DFT results

Formula, Space group, Case, Method, Maximum long-time d-shell magnetic moment in the paramagnetic phase [μB], Instantaneous d-shell moment (maximum over sites) [μB]
CoNi2Sn4, R-3m, "Fe incorporated on the Ni sublattice, 1 in 8", PBEsol+DMFT, 1.144, 2.005